DFT results

compound & case & theory & remark & result \\
\hline
a free-standing (110) film of 6 cation layers cut from rutile (P42/mnm) TiO2 & 2×1 cell, bare & r2SCAN+rVV10 & not checked against measurements & effective co-ordination number of cation layer 1, counting inwards from each face and averaging the two 5.0; effective co-ordination number of cation layer 2, counting inwards from each face and averaging the two 5.6; effective co-ordination number of cation layer 3, counting inwards from each face and averaging the two 5.7 \\
Si(100)-(2×1) with 0.5 ML NH$_{2}$ and 0.5 ML H (one of each on every dimer, NH$_{2}$ all on one side of the row) & band of the symmetric N-H stretch of NH2 bonded to Si (one mode per cell) at the reacting site after the step N-H* + SiMe3(NMe2) → N-SiMe3* + HNMe2, cell area 1.2 nm² & r2SCAN+rVV10 & the product may have lower forms & ⟨d⟩ of the stretching bonds 1.015 Å; Cartesian interatomic force constant along the bond 40.8 eV/Å² \\